Simulation summary

InGaZnO4 (amorphous, low density, 5.24 g/cm³), In atom (bonded to 5 O; 3.61 Å from the defect) at interstitial H (charge -1; as a hydroxyl; nearest metals Zn at 2.5 Å, In at 2.5 Å, In at 2.6 Å, Zn at 2.6 Å and In at 3.6 Å) by HSE06 on r²SCAN geometries (remark: such values missed their lab check, which had only other elements; a learned potential made the glass; metals trap two of the electrons, and in HSE06 such forms are almost never as stable as charge +1; includes a lasting rearrangement of the glass) => indium-115 quadrupolar coupling C_Q -392 MHz